cubic BaMgGe in #216
functional: vdW-DF-cx
bulk modulus: 34 GPa

trigonal Pb2SbI in #156
functional: B3PW91
calculated smallest direct gap: 1.132 eV

monoclinic magnesium metasilicate in #12, +4.5% biaxial strain parallel to (001)
functional: DFT (PBEsol)
lattice constant a: 13.09 Å
lattice constant b: 3.033 Å
lattice constant c: 5.515 Å
density: 3.091 g/cm³
mean distance to the nearest neighbour: 1.718 Å
shortest distance from Mg to its first shell of neighbours: 1.996 Å
experiment: unstrained MgSiO3 (orthopyroxene, Pbca): density = 3.204 g/cm³

Al2InN3 in P-3m1
functional: GW (G0W0 from PBE)
calculated smallest direct gap: 3.675 eV

monoclinic Zr2Ti3N5 in #12
functional: MACE-MPA-0 (machine-learned potential)
energy of formation: -1.71 eV per atom

rhombohedral Ta4MoC5 in #166
functional: PET-OMat-S (machine-learned potential)
elastic constant C44: 217.7 GPa
Poisson's ratio (Hill average): 0.268
longitudinal speed of sound in a polycrystal: 6.467 km/s
transverse speed of sound in a polycrystal: 3.643 km/s
elastic Debye temperature: 541.5 K

orthorhombic HfZr2O6 in #71, pressurized to 4.5 GPa
functional: PET-OMAD-S (machine-learned potential)
volume: 10.5 Å³ per atom

orthorhombic WMo in #65
functional: EAM (force field)
shear modulus (Hill average): 140.0 GPa
Young's modulus (Hill average): 362.2 GPa
Poisson's ratio (Hill average): 0.293
longitudinal speed of sound in a polycrystal: 5.715 km/s
transverse speed of sound in a polycrystal: 3.091 km/s
elastic Debye temperature: 408.9 K